With DFT-r2SCAN, we obtain for L12 PtNi3 an electronic DOS in a window of about ±0.4 eV centered on the Fermi energy of 1.139 states/eV per atom, a DOS spin polarization near EF of -72.28 % and a largest local magnetic moment (spin contribution) of 0.880 μB.